At the r²SCAN+rVV10 level, Cl-covered CoSi$_2$(111), Si-Co-Si trilayer terminated (8.2 Cl per nm², starting from the bare surface) (periodic surface cell, 1.10 nm² in area) shows a mean Bader charge before the modification (surface Si bonded to 1 Cl of the added atoms) of 0.41 e, a mean Bader charge after the modification (surface Si bonded to 1 Cl of the added atoms) of 1.01 e, a mean length of the intact back bonds to Co before the modification (surface Si bonded to 1 Cl of the added atoms) of 2.264 Å and a mean length of the intact back bonds to Co after the modification (surface Si bonded to 1 Cl of the added atoms) of 2.391 Å.

At the HSE06 level, Cd on Ge's site in diamond-cubic Ge (Fd-3m) (at the measured lattice, charge 0, spin 1, about C3v symmetry, nucleus: Ge with 4 Ge at 2.44 to 2.45 Å, 3.93 Å from the atom with the most spin, mean of 3 alike) (remark: probably depends on the cell's size; sensitive to the k-mesh) shows a net spin on the atom (in its Voronoi cell) of 0.023 electrons, a net s spin on the atom (in its PAW sphere) of 0.001 electrons, a net p spin on the atom (in its PAW sphere) of 0.014 electrons and a net d spin on the atom (in its PAW sphere) of 0.001 electrons.

According to HSE06, Mn on Ga's site next to P on N's site in wurtzite GaN (P63mc) (charge +1, spin 3/2, about Cs symmetry) has a net spin on all the Ga atoms of 0.09 electrons, a net spin on all the Mn atoms of 3.18 electrons, a net spin on all the N atoms of -0.08 electrons and a net spin on all the P atoms of -0.18 electrons.

At the HISS level, Ag replacing In (AgIn) in cubic In$_2$O$_3$ (at the In site with 6 O neighbors (average distance 2.18 Å), spin moment 1 μB in the +1 charge state and 0 μB in the 0 charge state, with the 0 charge state in a metastable structure) (remark: such values missed their lab check) shows a vertical emission energy if radiative (electron capture at charge +1) of 1.27 eV and a vertical photoionization energy (electron release from charge 0) of 3.21 eV.